DFT results

Electrons in the conduction band of Ba3 O4 P2 Se4 (#2) was studied in HSE06 + SOC, where its peak relaxation-time-normalized power factor at 300 K equals 7.4 ×10¹⁰ W/(m K² s), its peak relaxation-time-normalized power factor at 600 K equals 14 ×10¹⁰ W/(m K² s) and its peak relaxation-time-normalized power factor at 900 K equals 18 ×10¹⁰ W/(m K² s). Electrons in In2Te2Se (Cc) was studied in HSE06 + SOC, where its peak relaxation-time-normalized power factor at 300 K equals 9.9 ×10¹⁰ W/(m K² s), its peak relaxation-time-normalized power factor at 600 K equals 33 ×10¹⁰ W/(m K² s) and its peak relaxation-time-normalized power factor at 900 K equals 56 ×10¹⁰ W/(m K² s). Mobile holes (h⁺) in Ba4 In1 Nb1 O8 (#65) was studied in HSE06 + SOC, where its peak relaxation-time-normalized power factor at 300 K equals 14 ×10¹⁰ W/(m K² s), its peak relaxation-time-normalized power factor at 600 K equals 27 ×10¹⁰ W/(m K² s) and its peak relaxation-time-normalized power factor at 900 K equals 33 ×10¹⁰ W/(m K² s). Within HSE06 + SOC, holes in La3SbN2 (Pmmn) is found to have a peak relaxation-time-normalized power factor at 300 K of 5.8 ×10¹⁰ W/(m K² s), a peak relaxation-time-normalized power factor at 600 K of 16 ×10¹⁰ W/(m K² s) and a peak relaxation-time-normalized power factor at 900 K of 24 ×10¹⁰ W/(m K² s). Within HSE06 + SOC, electrons in the conduction band of Ba1 O7 V2 Zn1 (#14) (remark: The electrons are so heavy that they may hop rather than move in bands, which the calculation assumes) is found to have a peak relaxation-time-normalized power factor at 300 K of 12 ×10¹⁰ W/(m K² s), a peak relaxation-time-normalized power factor at 600 K of 13 ×10¹⁰ W/(m K² s) and a peak relaxation-time-normalized power factor at 900 K of 11 ×10¹⁰ W/(m K² s). Mobile holes (h⁺) in Ge1 O9 Rb2 Si3 (#176) was studied in HSE06 + SOC, where its peak relaxation-time-normalized power factor at 300 K equals 13 ×10¹⁰ W/(m K² s), its peak relaxation-time-normalized power factor at 600 K equals 23 ×10¹⁰ W/(m K² s) and its peak relaxation-time-normalized power factor at 900 K equals 27 ×10¹⁰ W/(m K² s). Within HSE06 + SOC, electrons in the conduction band of Ga2 In1 Sb3 (#9) is found to have a maximum power factor per unit relaxation time (PF/τ) for Seebeck magnitudes ≥ 100 μV/K at 300 K of 10 ×10¹⁰ W/(m K² s). Mobile holes (h⁺) in Al1 Cu2 Ga1 Te4 (#82) was studied in HSE06 + SOC, where its peak relaxation-time-normalized power factor at 300 K equals 5.3 ×10¹⁰ W/(m K² s), its peak relaxation-time-normalized power factor at 600 K equals 17 ×10¹⁰ W/(m K² s) and its peak relaxation-time-normalized power factor at 900 K equals 35 ×10¹⁰ W/(m K² s). Electrons in Sr2MgWN4 (Pmmn) was studied in HSE06 + SOC, where its peak relaxation-time-normalized power factor at 300 K equals 6.5 ×10¹⁰ W/(m K² s), its peak relaxation-time-normalized power factor at 600 K equals 16 ×10¹⁰ W/(m K² s) and its peak relaxation-time-normalized power factor at 900 K equals 25 ×10¹⁰ W/(m K² s). Electrons in the conduction band of I1 O1 Pr1 (#129) was studied in HSE06, where its peak relaxation-time-normalized power factor at 300 K equals 31 ×10¹⁰ W/(m K² s), its peak relaxation-time-normalized power factor at 600 K equals 63 ×10¹⁰ W/(m K² s) and its peak relaxation-time-normalized power factor at 900 K equals 87 ×10¹⁰ W/(m K² s). Holes in BaInAlF6 (P3m1) was studied in r2SCAN + SOC, where its peak relaxation-time-normalized power factor at 300 K equals 23 ×10¹⁰ W/(m K² s), its peak relaxation-time-normalized power factor at 600 K equals 44 ×10¹⁰ W/(m K² s) and its peak relaxation-time-normalized power factor at 900 K equals 53 ×10¹⁰ W/(m K² s). Mobile holes (h⁺) in Ba2 O6 Pr1 Sb1 (#148) was studied in r2SCAN + SOC, where its peak relaxation-time-normalized power factor at 300 K equals 26 ×10¹⁰ W/(m K² s), its peak relaxation-time-normalized power factor at 600 K equals 36 ×10¹⁰ W/(m K² s) and its peak relaxation-time-normalized power factor at 900 K equals 41 ×10¹⁰ W/(m K² s). Within r2SCAN + SOC, electrons in the conduction band of ordered Mg0.25Zn0.75O (#31) is found to have a peak relaxation-time-normalized power factor at 300 K of 2.1 ×10¹⁰ W/(m K² s), a peak relaxation-time-normalized power factor at 600 K of 5.8 ×10¹⁰ W/(m K² s) and a peak relaxation-time-normalized power factor at 900 K of 10 ×10¹⁰ W/(m K² s). Within HSE06 + SOC, holes in BaAg2SnSe3S (P1) is found to have a peak relaxation-time-normalized power factor at 300 K of 2.7 ×10¹⁰ W/(m K² s), a peak relaxation-time-normalized power factor at 600 K of 7.5 ×10¹⁰ W/(m K² s) and a peak relaxation-time-normalized power factor at 900 K of 13 ×10¹⁰ W/(m K² s). Mobile holes (h⁺) in In2 Mg1 Se4 (#166) was studied in HSE06 + SOC, where its peak relaxation-time-normalized power factor at 300 K equals 6.7 ×10¹⁰ W/(m K² s), its peak relaxation-time-normalized power factor at 600 K equals 21 ×10¹⁰ W/(m K² s) and its peak relaxation-time-normalized power factor at 900 K equals 36 ×10¹⁰ W/(m K² s). Electrons in the conduction band of hexagonal TbH3 was studied in r2SCAN + SOC (remark: The undoped crystal's own electrons and holes change the coefficient by 10 μV/K or more up to 10¹⁹ per cm³ at 300 K, up to 10¹⁹ at 600 K and up to 10²⁰ at 900 K, and the second set's often at heavier doping and lower temperature too. Those values, of which some even have their sign reversed, hang on the gap, and on giving electrons and holes the same relaxation time. r2SCAN can close a real gap. In the DFT code and without spin-orbit coupling, HSE06 gives these bands a gap of 0.27 eV), where its maximum power factor per unit relaxation time (PF/τ) for Seebeck magnitudes ≥ 100 μV/K at 300 K equals 2.6 ×10¹⁰ W/(m K² s), its maximum power factor per unit relaxation time (PF/τ) for Seebeck magnitudes ≥ 100 μV/K at 600 K equals 7.2 ×10¹⁰ W/(m K² s) and its maximum power factor per unit relaxation time (PF/τ) for Seebeck magnitudes ≥ 100 μV/K at 900 K equals 13 ×10¹⁰ W/(m K² s). Within r2SCAN + SOC, electrons in Ga3AlO6 (P-1) is found to have a peak relaxation-time-normalized power factor at 300 K of 2.3 ×10¹⁰ W/(m K² s), a peak relaxation-time-normalized power factor at 600 K of 6.3 ×10¹⁰ W/(m K² s) and a peak relaxation-time-normalized power factor at 900 K of 11 ×10¹⁰ W/(m K² s). Within r2SCAN + SOC, electrons in the conduction band of Al1 Nb1 O4 (#60) is found to have a peak relaxation-time-normalized power factor at 300 K of 13 ×10¹⁰ W/(m K² s), a peak relaxation-time-normalized power factor at 600 K of 25 ×10¹⁰ W/(m K² s) and a peak relaxation-time-normalized power factor at 900 K of 32 ×10¹⁰ W/(m K² s). Within r2SCAN + SOC, electrons in the conduction band of Cr1 Ga4 (#229) (remark: The undoped crystal's own electrons and holes change the coefficient by 10 μV/K or more up to 10²⁰ per cm³ at 300 K, up to 10²⁰ at 600 K and up to 10²⁰ at 900 K, and the second set's often at heavier doping and lower temperature too. Those values, of which some even have their sign reversed, hang on the overlap, and on giving electrons and holes the same relaxation time. HSE06 gives these bands no gap) is found to have a peak relaxation-time-normalized power factor at 300 K of 3.6 ×10¹⁰ W/(m K² s), a peak relaxation-time-normalized power factor at 600 K of 11 ×10¹⁰ W/(m K² s) and a peak relaxation-time-normalized power factor at 900 K of 20 ×10¹⁰ W/(m K² s). Mobile holes (h⁺) in ordered InAs0.75P0.25 (#215) was studied in HSE06 + SOC, where its maximum power factor per unit relaxation time (PF/τ) for Seebeck magnitudes ≥ 100 μV/K at 300 K equals 5.9 ×10¹⁰ W/(m K² s) and its maximum power factor per unit relaxation time (PF/τ) for Seebeck magnitudes ≥ 100 μV/K at 600 K equals 26 ×10¹⁰ W/(m K² s). Electrons in MgBeSi2P4 (I-4) was studied in r2SCAN + SOC, where its peak relaxation-time-normalized power factor at 300 K equals 7.9 ×10¹⁰ W/(m K² s), its peak relaxation-time-normalized power factor at 600 K equals 25 ×10¹⁰ W/(m K² s) and its peak relaxation-time-normalized power factor at 900 K equals 50 ×10¹⁰ W/(m K² s). Within r2SCAN + SOC, electrons in the conduction band of CoSb3 skutterudite (remark: The undoped crystal's own electrons and holes change the coefficient by 10 μV/K or more up to 10¹⁹ per cm³ at 600 K and up to 10²⁰ at 900 K, and the second set's often at heavier doping and lower temperature too. Those values, of which some even have their sign reversed, hang on the gap, and on giving electrons and holes the same relaxation time. HSE06 gives these bands a gap of 0.65 eV) is found to have a peak relaxation-time-normalized power factor at 300 K of 39 ×10¹⁰ W/(m K² s), a peak relaxation-time-normalized power factor at 600 K of 62 ×10¹⁰ W/(m K² s) and a peak relaxation-time-normalized power factor at 900 K of 83 ×10¹⁰ W/(m K² s). Within HSE06 + SOC, mobile holes (h⁺) in C2 Ca1 O4 (#53) (remark: The holes are so heavy that they may hop rather than move in bands, which the calculation assumes) is found to have a peak relaxation-time-normalized power factor at 300 K of 5.1 ×10¹⁰ W/(m K² s), a peak relaxation-time-normalized power factor at 600 K of 3.9 ×10¹⁰ W/(m K² s) and a peak relaxation-time-normalized power factor at 900 K of 3.3 ×10¹⁰ W/(m K² s). Electrons in the conduction band of Ag1 Ba1 F5 (#2) was studied in r2SCAN + SOC (remark: The undoped crystal's own electrons and holes change the coefficient by 10 μV/K or more up to 10¹⁹ per cm³ at 900 K, and the second set's often at heavier doping and lower temperature too. Those values hang on the gap, and on giving electrons and holes the same relaxation time. r2SCAN usually makes a gap too narrow. HSE06 gives these bands a gap of 2.98 eV; The electrons are so heavy that they may hop rather than move in bands, which the calculation assumes), where its peak relaxation-time-normalized power factor at 300 K equals 5.5 ×10¹⁰ W/(m K² s), its peak relaxation-time-normalized power factor at 600 K equals 4.6 ×10¹⁰ W/(m K² s) and its peak relaxation-time-normalized power factor at 900 K equals 3.8 ×10¹⁰ W/(m K² s).